DFT results

According to rSCAN, a neutral Ga vacancy (site 4 of 5) in InGa5P6 [P1] (24-atom cell, from the pure elements) (remark: doubtful: it includes the strain energy of another functional's geometry) has a formation energy of 4.71 eV.

At the PBE+D3(BJ) level, the point defect V_Rb⁰ (4-fold site) in Rb2SnO2 [P212121, no. 19] (40 atoms per supercell, pure elements as reference) (remark: doubtful: it includes the strain energy of another functional's geometry) shows a formation energy of 2.60 eV.

According to SevenNet-0 (machine-learned potential), the point defect Vac_V⁰ in VCoSi [I-4m2, no. 119] (biaxial ε∥ = -1%, (001) plane in the ordered lattice's basis, cell size 24 atoms, μi at pure-element values) has a formation energy of 1.45 eV.

At the PBE+D3(BJ) level, the point defect Al_In⁰ (site 1 of 3) in In3Al2P3As2 [Cm, no. 8] (30 atoms per supercell, pure elements as reference) (remark: doubtful: it includes the strain energy of another functional's geometry) shows a formation energy of -0.74 eV.

At the r2SCAN meta-GGA level, a neutral Co vacancy (site 2 of 2) in TaNbCo6 [P-6m2] (24-atom cell, from the pure elements) shows a formation energy of 1.87 eV.

At the MACE-MPA-0 (machine-learned potential) level, the point defect Ta_Se⁰ in TaMoS2Se2 [P-6m2, no. 187] (biaxial ε∥ = -3%, (0001) plane in the ordered lattice's basis, cell size 24 atoms, μi at pure-element values) (remark: doubtful: it includes the strain energy of another functional's geometry) shows a formation energy of 2.55 eV.

According to PET-OMAD-S (machine-learned potential), the point defect V_Pb⁰ in Pb2SSe [R-3m, no. 166] (28 atoms per supercell, pure elements as reference) has a formation energy of 1.76 eV.

According to MACE-MPA-0 (machine-learned potential), the point defect Co_Al⁰ (8-fold site) in Ru2CoNiAl4 [R-3m, no. 166] (32 atoms per supercell, pure elements as reference) has a formation energy of 2.10 eV.